DFT results

bare CoSi2(111), ending in a Si-Co-Si trilayer, surface Co atom (bonded to 7 Si, and to N of the adsorbate; 0.5 Å below the adsorbate-free surface's top heavy atom) beside intact adsorbed NH2, coverage 0.91 per nm² by r2SCAN+rVV10 -> shortest bond length Co-Si 2.29 Å, longest bond length Co-Si 2.41 Å, bond length Co-N (to the adsorbate) 2.06 Å